| Crystal | Symmetry | Functional | Result |
|---|---|---|---|
| ScNi2Cu | P4/mmm, No. 123 | r²SCAN | NN Ni–Cu separation 2.59 Å; NN Sc–Ni separation 2.59 Å |
| Ca2AuGa2 | C2/m, No. 12 | r²SCAN | minimum Ga–Ga interatomic distance 2.54 Å; NN Au–Ga separation 2.61 Å; NN Ca–Au separation 3.12 Å; NN Ca–Ga separation 3.13 Å |
| TaNb6Mo5 | Cmmm, No. 65 | r²SCAN | NN Nb–Mo separation 2.76 Å; NN Ta–Nb separation 2.82 Å |
| Pd3Cu2Au3 | Pmmm, No. 47 | r²SCAN | NN Pd–Cu separation 2.74 Å; NN Pd–Au separation 2.75 Å |
| P-phase NaNbO3 | Pbcm | r²SCAN | NN Nb–O separation 1.88 Å; NN Na–O separation 2.34 Å |
| Y2TiIr3Si4 | P-4m2 | r²SCAN | NN Ir–Si separation 2.40 Å; NN Ti–Si separation 2.53 Å; NN Y–Si separation 3.07 Å |
| La8CO4N3 | R-3m | r²SCAN | NN La–N separation 2.60 Å; NN La–C separation 2.62 Å; NN La–O separation 2.64 Å |
| Rb3YNp2S6 | C2/m, No. 12 | r2SCAN+rVV10 | NN Y–S separation 2.77 Å; NN Np–S separation 2.83 Å; NN Rb–S separation 3.31 Å |